At the DFT-r2SCAN level, Ni<sub>2</sub>YbGe<sub>2</sub> (I4/mmm, #139) shows a nearest neighbours (Ni–Ge) of 2.33 Å and a nearest neighbours (Yb–Ge) of 3.11 Å.
According to DFT-r2SCAN, Au<sub>2</sub>YbSi<sub>2</sub> (I4/mmm, #139) has a nearest neighbours (Si–Si) of 2.28 Å, a nearest neighbours (Au–Si) of 2.55 Å and a nearest neighbours (Yb–Si) of 3.23 Å.
According to r2SCAN+rVV10, SnHgAg<sub>2</sub>Se<sub>2</sub>S<sub>2</sub> (Fmm2, #42) has a nearest neighbours (Sn–S) of 2.43 Å, a nearest neighbours (Ag–S) of 2.50 Å, a nearest neighbours (Sn–Se) of 2.54 Å and a nearest neighbours (Hg–S) of 2.60 Å.
At the r2SCAN+rVV10 level, HgAg<sub>2</sub>GeTeS<sub>3</sub> (Cm, #8) shows a nearest neighbours (Ge–S) of 2.22 Å, a nearest neighbours (Ag–S) of 2.50 Å, a nearest neighbours (Ge–Te) of 2.59 Å and a nearest neighbours (Hg–S) of 2.63 Å.
According to DFT-r2SCAN, TaN (I4<sub>1</sub>md, #109) has a nearest neighbours (Ta–N) of 2.21 Å.
At the DFT-r2SCAN level, Sn<sub>2</sub>Be<sub>2</sub>As<sub>3</sub>P (C2, #5) shows a nearest neighbours (Be–P) of 2.19 Å, a nearest neighbours (Be–As) of 2.28 Å and a nearest neighbours (Sn–P) of 2.54 Å.
According to DFT-r2SCAN, TmAl3(BO3)4 (R32) has a nearest neighbours (B–O) of 1.37 Å, a nearest neighbours (Al–O) of 1.86 Å and a nearest neighbours (Tm–O) of 2.29 Å.
According to DFT-r2SCAN, CeB<sub>2</sub>C (R-3m, #166) has a nearest neighbours (B–C) of 1.49 Å and a nearest neighbours (Ce–C) of 2.52 Å.
According to DFT-r2SCAN, V<sub>4</sub>Ag<sub>2</sub>CaO<sub>12</sub> (P4/nbm, #125) has a nearest neighbours (V–O) of 1.66 Å, a nearest neighbours (Ag–O) of 2.36 Å and a nearest neighbours (Ca–O) of 2.45 Å.
According to DFT-r2SCAN, RbCa(CO3)F (P-62m) has a nearest neighbours (C–O) of 1.28 Å, a nearest neighbours (Ca–F) of 2.22 Å and a nearest neighbours (Rb–O) of 3.01 Å.
According to r2SCAN+rVV10, SnScAgSe<sub>4</sub> (Imma, #74) has a nearest neighbours (Ag–Se) of 2.57 Å, a nearest neighbours (Sc–Se) of 2.70 Å and a nearest neighbours (Sn–Se) of 2.70 Å.
According to DFT-r2SCAN, IrAg<sub>2</sub>F<sub>6</sub> (C2/m, #12) has a nearest neighbours (Ir–F) of 1.93 Å and a nearest neighbours (Ag–F) of 2.36 Å.
At the DFT-r2SCAN level, monoclinic RbTaO3 (C2/m) shows a nearest neighbours (Ta–O) of 1.81 Å and a nearest neighbours (Rb–O) of 2.68 Å.
According to DFT-r2SCAN, SrRb<sub>2</sub>P<sub>2</sub>O<sub>7</sub> (C2/c, #15) has a nearest neighbours (P–O) of 1.51 Å, a nearest neighbours (Sr–O) of 2.48 Å and a nearest neighbours (Rb–O) of 2.86 Å.
According to DFT-r2SCAN, PtSiS (Pca21) has a nearest neighbours (Si–S) of 2.21 Å and a nearest neighbours (Pt–Si) of 2.37 Å.
According to r2SCAN+U+rVV10, MnKBr<sub>3</sub> (Pnma, #62) has a nearest neighbours (Mn–Br) of 2.58 Å and a nearest neighbours (K–Br) of 3.33 Å.
At the r2SCAN+U level, Ca(VO)2(PO4)2 (Fdd2) shows a nearest neighbours (P–O) of 1.53 Å, a nearest neighbours (V–O) of 1.63 Å and a nearest neighbours (Ca–O) of 2.37 Å.
At the DFT-r2SCAN level, double perovskite IrCeSr<sub>2</sub>O<sub>6</sub> shows a nearest neighbours (Ir–O) of 1.98 Å, a nearest neighbours (Ce–O) of 2.20 Å and a nearest neighbours (Sr–O) of 2.56 Å.
At the DFT-r2SCAN level, CdMgS<sub>2</sub> (R3m, #160) shows a nearest neighbours (Mg–S) of 2.45 Å and a nearest neighbours (Cd–S) of 2.53 Å.
At the r2SCAN+U level, Ta<sub>2</sub>TiO<sub>6</sub> (C2/m, #12) shows a nearest neighbours (Ta–O) of 1.91 Å and a nearest neighbours (Ti–O) of 2.00 Å.
According to r2SCAN+rVV10, Ba<sub>4</sub>TeSe<sub>2</sub>S (Imma, #74) has a nearest neighbours (Ba–Se) of 3.27 Å, a nearest neighbours (Ba–S) of 3.29 Å and a nearest neighbours (Ba–Te) of 3.40 Å.
At the DFT-r2SCAN level, TaDyO<sub>4</sub> (C2/c, #15) shows a nearest neighbours (Ta–O) of 1.86 Å and a nearest neighbours (Dy–O) of 2.29 Å.
According to DFT-r2SCAN, NbY<sub>3</sub>O<sub>7</sub> (C222<sub>1</sub>, #20) has a nearest neighbours (Nb–O) of 1.91 Å and a nearest neighbours (Y–O) of 2.21 Å.
At the DFT-r2SCAN level, SnTi<sub>3</sub>O<sub>7</sub> (P2<sub>1</sub>/m, #11) shows a nearest neighbours (Ti–O) of 1.76 Å and a nearest neighbours (Sn–O) of 2.14 Å.
At the DFT-r2SCAN level, Y<sub>3</sub>Ba<sub>2</sub>Si<sub>2</sub>O<sub>8</sub>F<sub>5</sub> (Pba2, #32) shows a nearest neighbours (Si–O) of 1.62 Å, a nearest neighbours (Y–F) of 2.21 Å, a nearest neighbours (Y–O) of 2.22 Å and a nearest neighbours (Ba–F) of 2.57 Å.
At the r2SCAN+rVV10 level, TaS<sub>2</sub> (R-3m, #166) shows a nearest neighbours (Ta–S) of 2.47 Å.
At the DFT-r2SCAN level, Sc<sub>4</sub>Au<sub>3</sub>LaO<sub>12</sub> (Im-3, #204) shows a nearest neighbours (Au–O) of 2.03 Å, a nearest neighbours (Sc–O) of 2.11 Å and a nearest neighbours (La–O) of 2.70 Å.
At the DFT-r2SCAN level, Cu4O(AsO4)2 (P-1) shows a nearest neighbours (As–O) of 1.67 Å and a nearest neighbours (Cu–O) of 1.91 Å.
At the DFT-r2SCAN level, Zn<sub>3</sub>Rb<sub>2</sub>O<sub>4</sub> (C2/c, #15) shows a nearest neighbours (Zn–O) of 1.95 Å and a nearest neighbours (Rb–O) of 2.78 Å.
According to r2SCAN+rVV10, CrTeSe4 (P2/m) has a nearest neighbours (Cr–Se) of 2.52 Å and a nearest neighbours (Te–Se) of 2.72 Å.
According to DFT-r2SCAN, CaTiN2 (Pmmn) has a nearest neighbours (Ti–N) of 1.83 Å and a nearest neighbours (Ca–N) of 2.37 Å.
According to r2SCAN+rVV10, Ag2AsPSe4 (P1) has a nearest neighbours (P–Se) of 2.25 Å, a nearest neighbours (As–Se) of 2.36 Å and a nearest neighbours (Ag–Se) of 2.58 Å.